Simulation summary

Compound; Case; Method; Remark; Result
monoclinic hafnium oxide; Li substituting for Hf, total magnetic moment 0 μB for q = -1 and 1 μB for q = -2, metastable configuration at q = -2; DD-r2SCAN; "one charge is never the lowest (negative U); such values missed their lab check"; ΔE_rel at q = -2, initial geometry q = -1 4.28 eV
4H-silicon carbide; Ir at an interstitial site, total spin moment of 0 μB in the +1 charge state and 1 μB in the 0 charge state; HISS; such values missed their lab check; "ΔE_rel at q = +1, initial geometry q = 0 0.83 eV; mean number of phonons emitted (Huang–Rhys factor) on relaxing in charge state +1 from the charge 0 geometry 28; effective mode energy in charge state +1, one-dimensional +1/0 configuration coordinate 27 meV; ΔE_rel at q = 0, initial geometry q = +1 0.57 eV; mean number of phonons emitted (Huang–Rhys factor) on relaxing in charge state 0 from the charge +1 geometry 19; effective mode energy in charge state 0, one-dimensional +1/0 configuration coordinate 27 meV"